Task: estimate the r2SCAN result for Ga1 Ni2 Tb6(110) (Immm) (no spin).
Answer: E_surf 1.11 J/m^2

Q: What does r2SCAN give for Co4 Mn3 Si1(114) (I4/mmm)?
A: The E_surf is 2.43 J/m^2.

Task: estimate the r2SCAN result for Tc2 Ti1 V1(110) (Fm-3m).
Answer: E_surf 2.91 J/m^2

Q: What does r2SCAN give for Be1 Br24 Cs16 Hg7 I8(010) (Cm) (remark: perhaps lowered by a distortion)?
A: The E_surf is 0.30 J/m^2.

Q: What does r2SCAN give for Hf1 Mg2 N6 Ta3(11-22) (P6₃/mcm)?
A: The E_surf is 2.42 J/m^2.

Task: estimate the r2SCAN result for Sb1 Sc5 Te4(001) (I4/m).
Answer: E_surf 0.44 J/m^2

Q: What does r2SCAN+D4 give for Nb2 Te1(001) (P4/nmm)?
A: The E_surf is 0.20 J/m^2.

Task: estimate the RPBE result for Bi5 In1 Zn2(010) (Cm) (remark: perhaps lowered by a distortion).
Answer: E_surf 0.14 J/m^2

Q: What does r2SCAN give for Ga3 Mg4 Pd1(112) (Pmm2)?
A: The E_surf is 0.89 J/m^2.

Q: What does r2SCAN give for Au1 Sc2(010) (Pnma)?
A: The E_surf is 1.51 J/m^2.

Task: estimate the r2SCAN result for Ca1 Mn3 O12 Sr3 Ti1(100) (Pma2) (remark: may be polar).
Answer: E_surf 1.29 J/m^2

Task: estimate the r2SCAN+rVV10 result for Al1 Na1 Te2(110) (I4/mcm).
Answer: E_surf 0.26 J/m^2

Q: What does r2SCAN give for orthorhombic LaYO₃(001)?
A: The E_surf is 1.17 J/m^2.

Q: What does r2SCAN give for Cu1 Ni1 Si2 Y1(104) (I-4m2) (no spin)?
A: The E_surf is 1.65 J/m^2.

Task: estimate the r2SCAN+rVV10 result for Al1 Ge2 La2(20-1) (C2/c).
Answer: E_surf 1.01 J/m^2

Q: What does r2SCAN give for Ba1 Mg1 O7 P2(100) (P2₁/c)?
A: The E_surf is 0.65 J/m^2.

Task: estimate the r2SCAN+rVV10 result for Gd1 I6 K1 Rb2(100) (C2) (remark: perhaps lowered by a distortion).
Answer: E_surf 0.22 J/m^2

Q: What does r2SCAN+rVV10 give for the (101) surface of KGaSb4 (Pnma)?
A: The E_surf is 0.58 J/m^2.

Task: estimate the r2SCAN result for Al15 Ca4(01-15) (R-3m).
Answer: E_surf 0.65 J/m^2

Task: estimate the r2SCAN result for Cu3 S2 Se2 Ta1(100) (Cmm2).
Answer: E_surf 0.61 J/m^2

Q: What does r2SCAN+rVV10 give for Hg1 Te3 Zn2(22-1) (Cc)?
A: The E_surf is 0.46 J/m^2.

Task: estimate the r2SCAN result for B1 Co2 Gd1 Ni2(011) (Cmmm).
Answer: E_surf 2.11 J/m^2

Q: What does r2SCAN give for Mg1 Rh3 Ti2(001) (P4/mmm) (another cut)?
A: The E_surf is 1.68 J/m^2.

Q: What does r2SCAN give for Cs1 Cu3 Lu2 Se5(150) (Cmcm)?
A: The E_surf is 0.36 J/m^2.

Q: What does r2SCAN+rVV10 give for the (015) surface of USnTe4 (Imm2) (remark: perhaps lowered by a distortion)?
A: The E_surf is 0.28 J/m^2.

Task: estimate the r2SCAN+rVV10 result for As2 Cu1 K5(10-10) (P6₃/mmc).
Answer: E_surf 0.32 J/m^2

Q: What does r2SCAN+rVV10 give for double perovskite Sr₂AlSbO₆(210)?
A: The E_surf is 1.71 J/m^2.

Q: What does r2SCAN give for B1 Ni1 V1(010) (Cmcm) (no spin)?
A: The E_surf is 3.08 J/m^2.

Q: What does PBEsol give for La4 Pb3(411) (I-43d)?
A: The E_surf is 0.97 J/m^2.

Q: What does r2SCAN+rVV10 give for the (210) surface of Sr4SiAs4 (P-43n) (remark: may be polar)?
A: The E_surf is 0.87 J/m^2.

Task: estimate the r2SCAN+rVV10 result for Ag1 Cu2 Sc3(110) (P4/mmm).
Answer: E_surf 1.53 J/m^2

Task: estimate the r2SCAN result for Mg1 Ru2 W1(221) (Fm-3m).
Answer: E_surf 2.86 J/m^2